DFT results

KLiMnAs2O6 in P2_1 by r2SCANh → volume 16.0 Å³ per atom
RaNiC2 in I-4m2, no spin by r2SCAN+rVV10 → volume 21.9 Å³ per atom
LiNdSe2 in R-3m by r2SCAN+rVV10 → volume 24.5 Å³ per atom
TaMo5HTe8 in P-1 by r²SCAN → volume 24.9 Å³ per atom
Ba2NdFeO6 in Fm-3m by r2SCAN+U → volume 14.6 Å³ per atom
SrInSnBr5 in P2_1/c by r2SCAN+rVV10 → volume 30.9 Å³ per atom
BaSiTeO6 in P312 by r2SCAN+rVV10 → volume 13.8 Å³ per atom
Tl2TiO3 in Pnma by HSE06 → volume 20.0 Å³ per atom